Simulation summary

According to DFT-PBE, orthorhombic Cr₂Ti₄Ge₅ (space group Ibam, No. 72) has a net magnetic moment μ of 0.00 μB per atom.

According to DFT-PBE, tetragonal Ge₃SnTi₂O₉ (space group P4/mmm, No. 123) has a mh* (harmonic average over directions) of 1.374 m_0.